ScTi$_4$P$_5$ (space group P6$_3$/mmc, No. 194)
functional: r²SCAN+rVV10
enthalpy of formation: -1.28 eV per atom